DFT results

crystal, symmetry, system, theory, remark, result
LaBi2Sb2, Cmcm, "(100) surface, 6.7 Å film", PBEsol, -, "near-Fermi-level density of states (DOS, window half-width ≈ 0.2 eV) 0.440 states/eV per atom"
rhombohedral SnTi2N(11-20) slab, "R3m, No. 160", 6.1 Å film, LDA, -, E_vac − EF 3.84 eV
ScLiHfSe4, Imma, -, SG4, -, formation energy from the elements -1.43 eV per atom
monoclinic ordered Sc0.5In0.5N, "Pm, No. 6", "Ga_In (site 1 of 3), 1 in 6", MS1, doubtful: it includes the strain energy of another functional's geometry, substitutional energy -0.27 eV